Computed values

At the r2SCAN meta-GGA level, the (0 1 0) face of Sb4Te5Se (Cm, monoclinic) (8.5-Å-thick slab) shows an ionization energy of 4.99 eV.

According to PBEsol+D3(BJ), a free-standing 2D crystal of InGaSe2 (R3m, rhombohedral) (thickness of 4 layers) (remark: doubtful) has an ionization energy of 4.74 eV.